First-principles data

cluster of 5 Co atoms on a MoTe<sub>2</sub> monolayer, lowest form found, unreacted with the surface by rev-vdW-DF2 (remark: the same calculation in r2SCAN+rVV10 missed its lab check; an atom lies within the surface; includes the cost of raising sunken adatoms to the surface; rests on an intact structure that is metastable against reacting with the surface) -> binding energy per atom against isolated adatoms (positive if bound) -0.61 eV
a 6-atom Sn cluster on Mo(110), with half a layer of O in threefold hollows (2×1), lowest form found, unreacted with the surface by PBEsol (remark: the same calculation in r2SCAN+rVV10 missed its lab check; a larger cell may hold a lower, longer shape; rests on an intact structure that is metastable against reacting with the surface) -> binding energy per atom against isolated adatoms (positive if bound) -0.01 eV, energy to detach one atom as an isolated adatom 0.02 eV, energy to split into adsorbed clusters of 4 and 2 atoms 0.27 eV, energy to split into adsorbed clusters of 3 and 3 atoms -0.07 eV